Beryllium replacing gallium ($\mathrm{Be_{Ga}}$) in cubic gallium arsenide (charge-state-specific ground-state geometry) was studied in DD-r2SCAN, where its elastic dipole P at charge -1, Fermi level at the valence band maximum, with P$_{ij}$ = P δ$_{ij}$ (positive for expansion of the host) equals -5.8 eV.
Nickel replacing magnesium ($\mathrm{Ni_{Mg}}$) in periclase (magnesium oxide) (charge-state-specific ground-state geometry) was studied in DD-r2SCAN (remark: the supercell may bias an open shell's anisotropy; not checked against measurements), where its principal value of the isotropic elastic dipole tensor, P, for q = 0 (positive = expansive) equals -0.4 eV.
Within DFT (r2SCAN), interstitial Be in rutile SnO2 in P42/mnm (in the lowest form on its migration path) (remark: not checked against measurements) is found to have an elastic dipole P at charge +2, Fermi level at the valence band maximum, with P$_{ij}$ = P δ$_{ij}$ (positive for expansion of the host) of 4.3 eV.
The ruthenium interstitial ($\mathrm{Ru_{i}}$) in zinc blende ZnS in F$\bar{4}$3m (minimum-energy geometry along the jump path) was studied in hybrid DFT (HSE06) (remark: not checked against measurements), where its principal value of the isotropic elastic dipole tensor, P, for q = 0 (positive = expansive) equals 5.6 eV.
Within RPBE, W on Ni's site next to a vacancy of Ni in Ni in Fm-3m (in the lowest form on its migration path) (remark: this method missed its lab check) is found to have an elastic dipole P, with P$_{ij}$ = P δ$_{ij}$ (positive for expansion of the host) of 0.7 eV.
Within hybrid DFT (HSE06), interstitial Hf in zinc-blende GaP in F-43m (in the lowest form on its migration path) (remark: not checked against measurements) is found to have an elastic dipole P at charge +4, Fermi level at the valence band maximum, with P$_{ij}$ = P δ$_{ij}$ (positive for expansion of the host) of 19.7 eV.